First-principles data

1. orthorhombic CeCsSiSe4 (No. 19): r2SCAN+rVV10 net magnetic moment μ 0.1 μ_B/atom
2. FeIrCuGa (F-43m): DFT (r2SCAN) net magnetic moment μ 0.8 μ_B/atom